DFT results

## Hf3TaCN3 (space group Pmm2)
DFT-r2SCAN results
E_f: -1.56 eV/atom

## Cs2RbWF6 (space group No. 225)
PET-MAD-S 1.6 (machine-learned potential) results
E_f: -2.61 eV/atom

## FrCs3Br4 (space group No. 65)
DFT-HSE06 results
E_f: -1.95 eV/atom

## CuIn3As2S2 (space group No. 115)
DFT-HSE06 results
E_f: -0.47 eV/atom